| Compound | Symmetry | System | Method | Result | expt. |
|---|---|---|---|---|---|
| CGe4 | R3m | - | rev-vdW-DF2 | electronic DOS in a window of about ±0.2 eV centered on the Fermi energy 0.135 states/eV per atom | - |
| intermetallic Ti2RuZn | P4/mmm | uniaxial strain ∥ [001]: +2%, transverse dimensions constant | SCAN | electronic DOS in a window of about ±0.2 eV centered on the Fermi energy 0.398 states/eV per atom; mean magnitude of the group velocity on the Fermi surface 3.106 10⁵ m/s | - |
| niobium molybdenum nitride (NbMoN) | P4/nmm | (001) biaxial strain, ε = -2% | WC | electronic DOS in a window of about ±0.2 eV centered on the Fermi energy 0.275 states/eV per atom | - |
| lanthanum zinc germanide (La2ZnGe) | Fm-3m | - | GGA-PBEsol | electronic DOS in a window of about ±0.2 eV centered on the Fermi energy 0.717 states/eV per atom; mean magnitude of the group velocity on the Fermi surface 3.474 10⁵ m/s; isotropic shear modulus μ (Hill approximation) 26.03 GPa; Young's modulus (Voigt–Reuss–Hill average) 68.40 GPa; C11 82.57 GPa; C12 50.47 GPa | - |
| Rh2Cu3 | R-3m | - | optB88-vdW | electronic DOS in a window of about ±0.2 eV centered on the Fermi energy 1.215 states/eV per atom; spin polarization P close to the Fermi level -41.03 %; maximum spin magnetic moment on a single atom 0.730 μ_B | - |
| rhodium phosphide (RhP) | Cmcm | - | mBEEF | electronic DOS in a window of about ±0.2 eV centered on the Fermi energy 0.532 states/eV per atom; mean magnitude of the group velocity on the Fermi surface 3.926 10⁵ m/s | - |
| hafnium germanide (Hf3Ge) | Pm-3m | - | r²SCAN | electronic DOS in a window of about ±0.2 eV centered on the Fermi energy 0.714 states/eV per atom; mean magnitude of the group velocity on the Fermi surface 4.097 10⁵ m/s; Drude plasma energy ħω_p averaged over directions 4.260 eV; (ρλ)_avg over directions 13.93 10⁻¹⁶ Ω m² | - |
| intermetallic TiCu2 | Cmcm | - | SOGGA11 | electronic DOS in a window of about ±0.2 eV centered on the Fermi energy 0.678 states/eV per atom; relative total energy (P6/mmm phase taken as zero) -2.33 meV per atom | - |
| zirconium titanium telluride (ZrTiTe4) | C2/m | - | HSE06+D3(BJ) | electronic DOS in a window of about ±0.2 eV centered on the Fermi energy 0.225 states/eV per atom | - |
| AlGe | Cm | - | LAK | electronic DOS in a window of about ±0.2 eV centered on the Fermi energy 0.188 states/eV per atom; mean magnitude of the group velocity on the Fermi surface 11.21 10⁵ m/s | - |
| Ti4PdInC2 | P-6m2 | on the lattice of Ti4CuInC2 | GGA-PBEsol | electronic DOS in a window of about ±0.2 eV centered on the Fermi energy 0.693 states/eV per atom | - |
| Ga3NPSb | P3m1 | at 2 GPa | mBEEF | electronic DOS in a window of about ±0.2 eV centered on the Fermi energy 0.149 states/eV per atom | - |
| CNbSiZr | P-6m2 | - | GGA-PBEsol | electronic DOS in a window of about ±0.2 eV centered on the Fermi energy 0.502 states/eV per atom; isotropic shear modulus μ (Hill approximation) 76.07 GPa; Young's modulus (Voigt–Reuss–Hill average) 201.3 GPa; C11 237.2 GPa; C12 159.1 GPa; C13 157.9 GPa | - |
| tantalum niobium titanium nitride (TaNb2Ti2N5) | P3m1 | constrained to the TaNb2V2N5 lattice | optB88-vdW | electronic DOS in a window of about ±0.2 eV centered on the Fermi energy 0.489 states/eV per atom | - |
| manganese arsenide (Mn2As) | P4/nmm | - | HSE06 | electronic DOS in a window of about ±0.2 eV centered on the Fermi energy 0.198 states/eV per atom; spin polarization P close to the Fermi level -18.40 %; maximum spin magnetic moment on a single atom 4.450 μ_B | ordered moment 3.5 μB (tetragonal, for Mn, 290 K, Mn II site) |
| hafnium aluminum silicide (HfAlSi) | P-62m | - | optB88-vdW | electronic DOS in a window of about ±0.2 eV centered on the Fermi energy 0.598 states/eV per atom | - |